Calculated properties

With HSE06, we obtain for Cl on O's site next to a vacancy of O in monoclinic ZrO2 (space group P21/c) (charge 0, spin 1/2, on the O site with 3 Zr at a mean 2.09 Å and the O site with 3 Zr at a mean 2.09 Å, about C1 symmetry, nucleus: O with 4 Zr at 2.11 to 2.29 Å, 2.11 Å from the atom with the most spin) a principal ¹⁷O hyperfine value (smallest in size) of 5.97 MHz, a principal ¹⁷O hyperfine value (middle in size) of 8.28 MHz, a principal ¹⁷O hyperfine value (largest in size) of -13.3 MHz and a core-polarization part of the isotropic ¹⁷O hyperfine coupling of 3.40 MHz. With HSE06, we obtain for Y on Zr's site next to Y on Zr's site in HfZrO4 (space group Pc) (polar orthorhombic phase, Hf and Zr in alternate (001) planes, charge -1, spin 1/2, about C1 symmetry, nucleus: O with 2 Hf at 2.10 to 2.17 Å, 1 O at 2.38 Å and 1 Y at 2.40 Å, with the most spin) (remark: this charge is never the stable one) a principal ¹⁷O hyperfine value (smallest in size) of 55.3 MHz, a principal ¹⁷O hyperfine value (middle in size) of 56.7 MHz, a principal ¹⁷O hyperfine value (largest in size) of -262 MHz and a core-polarization part of the isotropic ¹⁷O hyperfine coupling of 90.6 MHz. With HSE06, we obtain for the N-Sr pair (N_O–Sr_Hf) in ferroelectric orthorhombic HfO2 (charge 0, spin 1/2, on the O site with 3 Hf at a mean 2.10 Å, about C1 symmetry, nucleus: O with 1 N at 1.38 Å and 4 Hf at 2.25 to 2.66 Å, 1.38 Å from the atom with the most spin) (remark: the electron may be partly the host's own) a principal ¹⁷O hyperfine value (smallest in size) of 10.3 MHz, a principal ¹⁷O hyperfine value (middle in size) of 14.0 MHz, a principal ¹⁷O hyperfine value (largest in size) of -67.7 MHz and a core-polarization part of the isotropic ¹⁷O hyperfine coupling of 20.1 MHz. With HSE06, we obtain for a Zn-for-La substitution in hexagonal La2O3 (charge -2, spin 1/2, about Cs symmetry, nucleus: O with 5 La at 2.38 to 2.90 Å, 3.13 Å from the atom with the most spin, mean of 3 alike) (remark: this charge is never the stable one) a principal ¹⁷O hyperfine value (smallest in size) of -18.6 MHz, a principal ¹⁷O hyperfine value (middle in size) of -18.7 MHz, a principal ¹⁷O hyperfine value (largest in size) of -29.9 MHz and a core-polarization part of the isotropic ¹⁷O hyperfine coupling of 2.81 MHz.